With mBEEF, we obtain for a Sc2HfIn(110) slab [P4/mmm] (9.2 Å film) a work function of 3.7 eV.
Calculations on the (110) surface of Mg3Y4Ru2 [P2/m] (13.6 Å film) with AM05 yield a work function of 2.6 eV.
With rVV10, we obtain for a sheet of RuTlOCl4 [C2/m] (1 layer) a work function of 6.9 eV.
With hybrid DFT (HSE06), we obtain for a Pd3Ag2Sn(010) slab [Cmmm] (18.4 Å film) a work function of 4.3 eV.
Calculations on a NbPt4Pd2(110) slab [C2/m] (10.7 Å film) with hybrid DFT (HSE06) yield a work function of 5.1 eV.
With DFT (r2SCAN), we obtain for the (110) surface of Pd4Cu5 [I4/mmm] (5.7 Å film) a work function of 4.7 eV.
With hybrid DFT (HSE06), we obtain for an Y2Pt6Si(110) slab [C2/m] (9.5 Å film) a work function of 3.7 eV.
Calculations on an AuSn(110) slab [Pnma] (9.9 Å film) with TASK yield a work function of 4.0 eV.
Calculations on a Co2TlSe2(101) slab [I4/mmm] (3.6 Å film) with DFT (PBEsol) yield a work function of 4.5 eV.
With rev-vdW-DF2, we obtain for a Hf2GaC(11-20) slab [R-3m] (6.5 Å film) a work function of 3.5 eV.
Calculations on a LuCu2Si2(100) slab [I4/mmm] (3.9 Å film) with HSEsol+SOC yield a work function of 4.2 eV.
With hybrid DFT (HSE06), we obtain for a Zr4CoAg(110) slab [P4/mmm] (4.5 Å film) (remark: doubtful) a work function of 3.7 eV.
With DFT (r2SCAN), we obtain for a Mn2Ga2Sn(10-10) slab [P-3m1] (11.3 Å film) a work function of 4.2 eV.
With DFT (r2SCAN), we obtain for a Ti5PtZn2(100) slab [I4/mmm] (7.6 Å film) a work function of 4.0 eV.
Calculations on an Ag4Cu(110) slab [C2/c] (8.7 Å film) with DFT (PBEsol) yield a work function of 4.4 eV.
Calculations on Co on the Fe site in a sheet of Fe2NiTe2 (1 in 8) with DFT (r2SCAN) (remark: doubtful) yield a work function of 4.4 eV.